Computed values

## m-HfO₂, strontium dopant on a hafnium site (SrHf), charge -1, spin 1/2, about C1 symmetry, nucleus: Hf with 7 O at 2.03 to 2.28 Å, 3.89 Å from the atom with the most spin
r2SCAN on HSE06 geometries results
remark: this charge is never the stable one
spin density integrated over the atom's Voronoi cell: 0.006 electrons

## 4H-SiC [P63mc], F on C's site next to Ti on Si's site, 4H polytype, charge 0, spin 1/2, on the hexagonal site of Si and the quasi-cubic site of C, about Cs symmetry, nucleus: Si with 4 C at 1.87 to 1.90 Å, 3.25 Å from the atom with the most spin, mean of 2 alike
r2SCAN on HSE06 geometries results
spin density integrated over the atom's Voronoi cell: 0.002 electrons